Calculated properties

Compound	Symmetry	Case	Method	Remark	Result
monoclinic Sr₂Mg₂ZnAg₃Si₄	#8	-	HISS	doubtful: it includes the strain energy of another functional's geometry	energy of mixing ΔE_mix (reference states: SrMgAg₂Si₂ and SrMgZn₂Si₂, both in space group P-3m1) 6.022 meV per atom
B31 NiSi	-	ε = +2% along [100], all other strain components zero	GFN1-xTB (tight binding)	doubtful: it relaxed to a cell whose proportions differ from the given one's by over 8%	energy difference ΔE with respect to the unstrained lattice 2.601 meV per atom; uniaxial tensile stress (negative in compression) 2.956 GPa
MnPd7	Fm-3m	-	MACE-MPA-0 (machine-learned potential)	not the ground state	average volume per atom 15.5 Å³/atom
HgZn2Te3	Imm2	-	DFT (LDA)	-	calculated smallest valence-to-conduction band gap at the same k-point 0.577 eV